First-principles data

1. tetragonal intermetallic Ta₅Mo₄Pt in P4/mmm, (101) surface, film thickness 6.3 Å: HSE06 hybrid DFT (remark: doubtful: it includes the strain energy of another functional's geometry) surface energy 3.29 J/m²
2. tetragonal titanium vanadium carbide (TiVC) in I-42d, (110) surface, film thickness 7.3 Å: GGA-PBEsol surface energy 3.21 J/m²
3. orthorhombic intermetallic Sr₂Pd₂Ga in Immm, (100) surface, film thickness 6.5 Å: r2SCAN meta-GGA surface energy 0.77 J/m²
4. hexagonal Cd₃SSeTe in P6₃mc, (10-10) surface, film thickness 3.8 Å: r2SCAN meta-GGA surface energy 0.26 J/m²
5. hexagonal cobalt nickel indium antimonide (CoNi₂InSb) in P-6m2, (11-20) surface, film thickness 4.1 Å: optB88-vdW surface energy 1.23 J/m²
6. orthorhombic intermetallic W₂Mo in Cmcm, (001) surface, film thickness 8.9 Å: LDA (VWN) (remark: doubtful: it includes the strain energy of another functional's geometry) surface energy 3.53 J/m²
7. CeRu2P2 in I4/mmm, (100) surface, 8.0 Å film: GGA-PBEsol surface energy 1.81 J/m²
8. orthorhombic plutonium osmium boride (PuOsB₄) in Cmmm, (010) surface, film thickness 14.1 Å: CHGNet 0.3.0 (machine-learned potential) (remark: not the ground state) surface energy 1.30 J/m²